First-principles data

compound & space group & system & method & remark & result \\
\hline
interstitial H near the pseudomorphic Al0.25Ga0.75As/GaAs(001) interface & - & 7.0 Å into GaAs from interface 2, bonded to 1 As + 1 Ga at charge +1 and to 1 Ga at charge -1 & HSE & one site in one model; its depth differs with its charge; this method missed its lab check; includes rebonding & ΔQ (+1/-1) 10.7 amu^½ Å \\
dissociation of adsorbed SiH2Cl2 into adsorbed SiHCl2 and adsorbed H on Si-terminated MnP-type RhSi(011) (axes b < a < c) precovered with 12.6 Si atoms/nm² & - & slab cell with a surface area of 1.58 nm² & optB88-vdW//rev-vdW-DF2 & the same calculation in rev-vdW-DF2 missed its lab check on clean surfaces' barriers; the search may have missed a lower arrangement of the layer; it binds differently on the clean surface & ETS(covered) − ETS(clean), both relative to the gas phase 0.48 eV \\
third intermediate in the aqueous cleavage of the Si-O bond of Si(NH2)3-OSiH3 (a cluster model of silicon oxynitride) by H2F3⁻ & - & 3 further explicit waters, etchant at 1 mol/L, associative path; at this point: adduct & ωB97M-V/SMD//B3LYP-D4 & - & Wiberg bond index of the Si–O bond to the leaving group 0.54; IAO partial charge of the central Si 1.79 e; q_IAO(leaving O) -1.02 e; Wiberg bond order of the new Si–F bond 0.46 \\
Ta at the coincidence interface of Rh(111) with bcc Ta(110) & - & area per solute 0.75 nm², surface cell ratio 6:5, relative rotation 19.5°, residual Ta strain -0.4% / -2.4% & r²SCAN & not checked against measurements; an idealized interface, with no sites tried inside the Ta & segregation energy at the most stable site, relative to a substitutional site in bulk Rh (negative = favorable segregation) 0.07 eV \\
cubic Y2O3 & Ia-3 & Hf on Y's site, charge 0, spin 1/2, on the Y site with 6 O at a mean 2.28 Å, about C1 symmetry, nucleus: O with 1 Hf at 2.06 Å and 3 Y at 2.30 to 2.37 Å, 2.37 Å from the atom with the most spin & HSE & - & ¹⁷O isotropic hyperfine coupling constant -16.9 MHz; ¹⁷O anisotropic HFCC A_aniso (A∥ = A_iso + 2A_aniso) -2.72 MHz; quadrupolar coupling constant χ of oxygen-17 -0.94 MHz; ηQ 0.50; N↑ − N↓ in the atom's Voronoi cell 0.060 electrons; s-projected spin magnetization within the atom's PAW sphere 0.002 electrons \\
AlH(CH3)2 on Al-terminated RuAl(100) with 14.9 preadsorbed Al atoms per nm² & - & slab cell with a surface area of 1.07 nm² & rev-vdW-DF2 & the layer is metastable & net adsorbate charge (Bader partitioning of the electron density) -0.19 e; change in work function due to adsorption 0.08 eV; highest harmonic wavenumber of the adsorbate 3007 cm^-1 \\
exchange reaction MoCl4(g) + GeH4(g) → MoHCl3(g) + GeH3Cl(g) & - & - & transition-state theory with Eckart tunneling on r2SCAN-D4//ωB97X-D3(BJ) & not checked against measurements & base-10 logarithm of the limiting high-pressure rate constant k∞ in cm³ molecule⁻¹ s⁻¹ at 100 °C -27.8; base-10 logarithm of the limiting high-pressure rate constant k∞ in cm³ molecule⁻¹ s⁻¹ at 200 °C -24.7; base-10 logarithm of the limiting high-pressure rate constant k∞ in cm³ molecule⁻¹ s⁻¹ at 300 °C -22.5; base-10 logarithm of the limiting high-pressure rate constant k∞ in cm³ molecule⁻¹ s⁻¹ at 400 °C -21.0 \\
β-Ga2O3 & C2/m, no. 12 & Sr-for-Ga substitution (Sr_Ga), direction-averaged, octahedral Ga position, defect charge -1, N_defect = 1 x 10^20 cm^-3, carrier scattering of phonons omitted & r2SCAN + T-matrix and Boltzmann transport & this method missed its lab check on dopants that give free carriers; the defect's scattering is probably a little low & phonon thermal conductivity at 200 K 20.8 W/m·K; phonon thermal conductivity at 400 K 10.7 W/m·K; phonon thermal conductivity at 600 K 7.37 W/m·K \\
polar Pca2₁ phase of HfO2 with 6.25 cat.% Y and compensating vacancies on 1.56% of O sites & - & (111) thin film, in-plane biaxial strain 0%, one Hf30Y2O63 quasirandom supercell, homogeneous ferroelectric switching with the path passing through the tetragonal polymorph & r2SCAN+rVV10 & - & transition-state volume per cation 33.40 Å^3; computed E_gap (at the transition state) 4.27 eV \\
(101) surface of α-cristobalite SiO2 with 4.9 Q³ silanols per nm² & - & reaction O-InMe2* + H → O-InMe* + CH4 (ligand's removal by a hydrogen atom; following O-H* + InMe3 → O-InMe2* + CH4; the grafted In is bonded to one O and one OH of the surface), A_cell = 1.63 nm² & r2SCAN+rVV10 & - & position of the slab's highest filled level on the vacuum scale prior to the reaction step -6.59 eV; lowest unoccupied energy level of the starting slab with respect to vacuum -1.40 eV; ε_HOMO of the product slab relative to the vacuum level after removal of any volatile product -5.13 eV; slab LUMO energy relative to vacuum after the reaction step (any gaseous product removed) -3.44 eV \\
a 3-atom Sb cluster on monolayer 1T-HfS2 & - & lowest flat-lying form & r2SCAN+rVV10 & - & shortest intracluster Sb–Sb distance 2.72 angstrom; min. distance to a surface sulfur atom 2.81 angstrom; cluster net charge from Bader analysis 0.63 e; ms of the cluster (Hirshfeld, net) 0.0 Bohr magnetons; cluster–substrate binding energy excluding the relaxation of the detached cluster (positive = bound) 1.01 eV \\
reaction Ni(CH2CHCH2)(Cp)* → Ni(CH2CHCH)(Cp)* + H* on Al/Ni-terminated NiAl(110) precovered with 3.0 (Cp) per nm² & - & slab cell with a surface area of 1.64 nm² & harmonic transition-state theory on optB88-vdW//rev-vdW-DF2 & the same calculation in rev-vdW-DF2 missed its lab check on clean surfaces' barriers; the barrier may be too high, as the path starts above the reactants' lowest state; may be too fast, as any rise to the separated fragments isn't counted & base-10 logarithm of the forward reaction rate constant in s⁻¹ at 200 °C -3.7; base-10 logarithm of the forward reaction rate constant in s⁻¹ at 300 °C -0.9; base-10 logarithm of the forward reaction rate constant in s⁻¹ at 400 °C 1.0; log₁₀ of the reaction probability per gas-surface collision at 300 °C, without blocking by the layer -12.3 \\
amorphous indium gallium oxide with an atomic In:Ga ratio of 1:2 & - & Ga atom (neighbours O at 1.81, 1.86 and 1.93 Å; H at 1.58 Å; nearest metal Ga at 3.18 Å; 1.58 Å from the defect) at an O vacancy holding one H (charge -1; as H on metal; the missing O was bonded to 2 In and 1 Ga; nearest metals Ga at 1.6 Å, In at 2.4 Å, In at 2.5 Å, Ga at 3.2 Å and Ga at 3.4 Å) & HSE06 ΔSCF on r2SCAN geometries & not checked against measurements; a learned potential made the glass; metals trap two of the electrons, and in HSE06 such forms are almost never as stable as charge +1; includes a lasting rearrangement of the glass; without the cell's charged background, about 0.2 eV higher per unit of positive charge & gallium 2p core-level binding energy minus its mean value in the film without defects 0.12 eV \\
Cu(P(CH3)3)Cp adsorbed on Al-terminated θ-CuAl2(001) precovered with 15.9 Al per nm² & - & slab cell with a surface area of 1.83 nm² & RPBE//rev-vdW-DF2 & the same calculation in rev-vdW-DF2 missed its lab check on clean surfaces & formation energy (against Cu(P(CH3)3)Cp(g)) -0.56 eV; ΔE_ads relative to the clean surface (positive = weaker adsorption) -0.09 eV \\
one Ga adatom on free-standing monolayer 1H-MoS2 with three vacant S columns around one ring & - & at its adsorption site & r2SCAN+rVV10 & - & Bader charge of Ga 0.14 e; Hirshfeld moment on Ga 0.47 Bohr magnetons; total spin magnetic moment 1 Bohr magnetons; shortest Ga-Mo distance 2.62 angstrom \\
Ir(100) with adsorbed CHCHC & - & - & rev-vdW-DF2 & this method missed its lab check & ΔEf [CH4(g)/H2(g) reference] 2.60 eV \\